First-principles data

Task: estimate the r2SCAN meta-GGA result for CHf₂NZr (No. 160).
Answer: lattice parameter a 3.274 Å, lattice parameter c 23.78 Å, ρ 10.70 g/cc, average nearest-neighbor distance 2.235 Å, distance from carbon to the closest atom in its first coordination shell 2.218 Å and d_max from C to its first coordination shell 2.374 Å

Q: What does DFT (PBEsol) give for In₂P₂Pb (No. 63) (-0.8% [100] uniaxial strain)?
A: The lattice parameter a is 3.199 Å, the unit-cell edge length b is 13.34 Å, the lattice parameter c is 11.30 Å, the ρ is 6.869 g/cc, the average nearest-neighbor distance is 2.570 Å and the distance from indium to the closest atom in its first coordination shell is 2.638 Å.